At the transition-state theory on rev-vdW-DF2//r²SCAN+rVV10 (no better than guessing on published processes) level, the initial uptake of HfCl4 after the inhibitor (dimethylamino)trimethylsilane (100 Pa; a layer with a one-molecule gap in each cell wherever it stays) on Cu(111) (clean) vs. a-InGaZnO4 (6.9 OH nm⁻²) (p_precursor = 10 Pa) (remark: this method missed its lab check on sticking probabilities; first steps on ideal surfaces, not a film's selectivity; one patch of a glass that a learned potential made; the limits are for a further step that takes 1 s or no time; the slab has a lower form; this approach missed its lab check on selectivity; uptake on InGaZnO4 is rough) shows a lower bound on the base-10 logarithm of the uptake rate on Cu(111) relative to InGaZnO4 at 150 °C of -5.2, a lower bound on the base-10 logarithm of the uptake rate on Cu(111) relative to InGaZnO4 at 250 °C of -5.8, a lower bound on the base-10 logarithm of the uptake rate on Cu(111) relative to InGaZnO4 at 350 °C of -7.2, an orders of magnitude by which uptake on Cu(111) is faster than on InGaZnO4 at 150 °C, upper limit of 3.6, an orders of magnitude by which uptake on Cu(111) is faster than on InGaZnO4 at 250 °C, upper limit of 4.3 and an orders of magnitude by which uptake on Cu(111) is faster than on InGaZnO4 at 350 °C, upper limit of 5.2.